Crystal  Space group  System  Functional  Result
Ru2Ta2SiGe  Pm  -  MACE-MPA-0 (machine-learned potential)  shear modulus (Hill average) 64.82 GPa; Young's modulus (Hill average) 173.2 GPa; Poisson's ratio (Hill average) 0.336; longitudinal speed of sound in a polycrystal 4.693 km/s; transverse speed of sound in a polycrystal 2.333 km/s; elastic Debye temperature 313.0 K
Fe5Ge  P-3m1  -  PET-OMat-S (machine-learned potential)  shear modulus (Hill average) 65.02 GPa; Young's modulus (Hill average) 168.7 GPa; elastic constant C11 269.0 GPa; elastic constant C12 95.48 GPa; elastic constant C13 61.68 GPa; elastic constant C33 276.1 GPa
AlRhTa4  I422  -  MACE-MPA-0 (machine-learned potential)  shear modulus (Hill average) 56.60 GPa; Young's modulus (Hill average) 156.9 GPa; elastic constant C11 319.5 GPa; elastic constant C12 213.6 GPa; elastic constant C13 172.7 GPa; elastic constant C33 310.8 GPa
Ni9Pt2Co  P4/mmm  -  EAM (force field)  shear modulus (Hill average) 73.04 GPa; Young's modulus (Hill average) 195.3 GPa; elastic constant C11 255.9 GPa; elastic constant C12 173.2 GPa; elastic constant C13 172.6 GPa; elastic constant C33 248.0 GPa
AlGaFe  I4mm  -  WC  shear modulus (Hill average) 95.65 GPa; Young's modulus (Hill average) 238.9 GPa; elastic constant C11 249.0 GPa; elastic constant C12 116.4 GPa; elastic constant C13 119.8 GPa; elastic constant C33 217.3 GPa
ZrAgPb  I4/mmm  -  MACE-MPA-0 (machine-learned potential)  shear modulus (Hill average) 30.99 GPa; Young's modulus (Hill average) 83.79 GPa; elastic constant C11 130.1 GPa; elastic constant C12 93.03 GPa; elastic constant C13 60.78 GPa; elastic constant C33 158.3 GPa
MoMgF6  Fm-3m  -  MACE-MPA-0 (machine-learned potential)  shear modulus (Hill average) 28.90 GPa; Young's modulus (Hill average) 75.91 GPa; elastic constant C11 155.7 GPa; elastic constant C12 23.74 GPa; elastic constant C44 15.38 GPa; Poisson's ratio (Hill average) 0.313
YRbO2  P6_3/mmc  under 10 GPa pressure  GGA-PBEsol  shear modulus (Hill average) 62.95 GPa; Young's modulus (Hill average) 162.8 GPa; elastic constant C11 240.8 GPa; elastic constant C12 94.02 GPa; elastic constant C13 77.19 GPa